{"compound": "amorphous In-Zn-O with In:Zn = 2:1", "system": "O atom (neighbours In at 2.08 Å (which has 5 O), In at 2.18 Å (5 O), In at 2.24 Å (6 O), In at 2.53 Å (6 O); 1.98 Å from the defect) at an O vacancy (charge +2; the missing O was bonded to 3 In; nearest metals In at 2.0 Å, In at 2.0 Å, In at 2.2 Å, In at 3.4 Å and In at 3.4 Å)", "method": "HSE06 on r2SCAN geometries", "remark": "such values missed their lab check; a learned potential made the glass", "quadrupole coupling C_Q of ¹⁷O [MHz]": -3.65, "field-gradient asymmetry η": 0.59}
{"compound": "gaseous TeCl(OiPr)", "system": "name: chloro(isopropoxo)tellurium", "method": "G0W0@ωB97X-D3(BJ)//ωB97X-D3(BJ)", "remark": "not checked against measurements", "binding energy of occupied level 14 (counted from the highest, with levels of like energy grouped) [eV]": 20.2, "binding energy of occupied level 15 (counted from the highest, with levels of like energy grouped) [eV]": 22.7, "binding energy of occupied level 16 (counted from the highest, with levels of like energy grouped) [eV]": 24.8, "binding energy of occupied level 17 (counted from the highest, with levels of like energy grouped) [eV]": 25.1, "binding energy of occupied level 18 (counted from the highest, with levels of like energy grouped) [eV]": 30.9}
{"compound": "bare Si(100) p(2×2) surface with tilted dimers", "system": "N atom (in C6H18N3Ti; bonded to 2 C and Ti, and to Si of the surface) of the adsorbed product of the step Ti(NMe2)4 → Ti(NMe2)3* + NMe2*, coverage 0.85 per nm²", "method": "r2SCAN ΔSCF on r2SCAN+rVV10 geometries", "remark": "its lab check passed, but had no case like this; the product may have lower forms", "core-level N 1s binding energy (from the vacuum level of the adsorbate-free surface, calibrated to one measured line) [eV]": 404.62}
{"compound": "bare Al(111)", "system": "Si atom (in Cl5Si2; bonded to 2 Cl and Si, and to Al of the surface) of reacted Si2Cl6 (split into Cl5Si2 (on Al) and Cl (on Al)), coverage 0.91 per nm²", "method": "PBEsol ΔSCF on r2SCAN+rVV10 geometries", "remark": "not checked against measurements; other products may be lower", "core-level Si 2p3/2 binding-energy shift (relative to Si bonded to 3 Cl and Si in gaseous Si2Cl6, after adding the adsorbate-free surface's work function) [eV]": -3.87}